β-Ga₂O₃(010), hydroxylated, terminal OH 5.8 nm⁻², bridging OH 5.8 nm⁻², reaction (O)2GaEt* + H2O → (O)2Ga(OH)* + C2H6 (co-reactant's ligand exchange; following O-H* + GaEt3 → O-GaEt2* + C2H6 and then O-H* + O-GaEt2* → (O)2GaEt* + C2H6; the grafted Ga is bonded to two O and two OH of the surface), surface supercell of 1.37 nm²
functional: HSE06-D3(BJ)//r²SCAN+rVV10
remark: r2SCAN+rVV10 missed its lab check on barriers; a higher saddle may lie on the way; the barrier may be largely the molecule's release from another site
energy barrier measured from the adsorbed state: 1.46 eV
ΔETS with reactants at infinite separation as reference: 0.40 eV
reverse barrier height with respect to the products in their adsorbed state: 1.15 eV

monoclinic HfO₂ (space group P2₁/c, #14), pair made of F at the O position and an O-site vacancy, O sites: CN = 4 to Hf, d_avg = 2.20 Å, and CN = 3 to Hf, d_avg = 2.08 Å, M = 0 μB (q = -1), 1 μB (q = -2)
functional: HSE06
remark: a lower electronic state was found; from an extrapolated curve; such barriers missed their lab check, and real ones can be far lower
Marcus barrier height for electron trapping at the defect with charge -1: 0.13 eV

dissociation of adsorbed CH₂CHCH into adsorbed C₂H₂ and CH₂ on the Si-terminated CoSi₂(111) surface
functional: RPBE//rev-vdW-DF2
barrier height from the adsorbed reactant to the transition state: 1.00 eV

first transition state in the aqueous oxidation of the Si-Ge bond of SiH(GeH3)2-GeH3 (a cluster model of SiGe) by peracetic acid, 3 further explicit waters, etchant at 1 mol/L, multistep oxidation; at this point: Si-O forms and 2 H transfers
functional: ωB97M-V/SMD//B3LYP-D4
Wiberg bond order between the central Si and the leaving Ge: 0.94
charge of the central Si in Knizia's intrinsic atomic orbital scheme: 0.35 e
leaving-germanium IAO charge: 0.20 e
Si-O WBO (bond being formed): 0.24

pre-reaction complex of the gas-phase protolysis MoO₂I₂ + CH₃OH → MoO₂(CH₃O)I + HI, 2S+1 = 1
functional: r²SCAN-D4//ωB97X-D3(BJ)
remark: not checked against measurements
ΔH_298 with respect to the isolated reactants: -37.3 kJ mol⁻¹

electron-induced loss of a singly charged bromine cation from gas-phase WBr₅ leaving neutral WBr₄ and 2 free electrons
functional: ωB97M-V//ωB97X-D3(BJ)
remark: not checked against measurements
Eth (thermochemical, 0 K): 13.52 eV

first transition state in the aqueous cleavage of the Si-O bond of Si(NHSiH3)2(OH)-OSiH3 (a cluster model of silicon oxynitride) by water (helped by H3PO4), 3 further explicit waters, etchant at 1 mol/L, associative path; at this point: Si-O forms
functional: ωB97M-V/SMD//B3LYP-D4
Wiberg bond order between the central Si and the leaving O: 0.76
charge of the central Si in Knizia's intrinsic atomic orbital scheme: 1.84 e
leaving-oxygen IAO charge: -1.00 e
Si-O WBO (bond being formed): 0.09

low-density amorphous structure of InGaZnO₄ at 5.24 grams per cubic centimetre, O atom (bonded to 2 Ga and 1 Zn at 1.83 to 1.93 Å), defect-free, melt-quenched sample 8
functional: r²SCAN
remark: such values missed their lab check; a learned potential made the glass
C_Q (e²qQ/h) of ¹⁷O: 4.39 MHz
electric-field-gradient (EFG) asymmetry η: 0.71

3-atom Ta nucleus on a Cu(111) substrate, most stable isomer lying flat on the surface
functional: r²SCAN+rVV10
closest Ta···Ta contact within the cluster: 2.54 angstrom
minimum distance to surface Cu atoms: 2.58 angstrom
cluster charge by Bader (QTAIM) partitioning: 1.24 e
ms of the cluster (Hirshfeld, net): 0.9 Bohr magnetons
adhesion energy relative to the free cluster frozen in its supported geometry (positive = bound): 8.63 eV

α-cristobalite SiO2(101) with 4.9 NH2 per nm², Cl atom (in Cl3Hf; bonded to Hf; one of 3 alike) of the adsorbed product of the step N-H* + HfCl4 → N-HfCl3* + HCl, coverage 0.61 per nm²
functional: PBEsol ΔSCF on r²SCAN+rVV10 geometries
remark: not checked against measurements; one of several forms of this termination; the surface is metastable, as it has a lower form; the product may have lower forms
Cl 2p3/2 BE shift (reference: Cl attached to Hf in HfCl₄ vapor): -3.64 eV

wurtzite BeO, Sb at the Be position, defects of charge +1 at 1×10²⁰ cm⁻³, no scattering by free electrons or holes, mean over crystal directions
functional: PBEsol (partly with r²SCAN force constants) + T-matrix and Boltzmann transport
remark: the same calculation in r2SCAN missed its lab check on dopants that give free carriers
κ_lat at 300 K with the defects modeled as pure mass disorder: 184 W m⁻¹ K⁻¹

CdF₂(111), reaction Cd* + 2 F* → Cd vacancy + CdF2(g) at a top Cd atom (originally bonded to 7 F), cell area 1.50 nm²
functional: r²SCAN+rVV10
remark: not checked against measurements
energy change on desorption of the etch product: 4.79 eV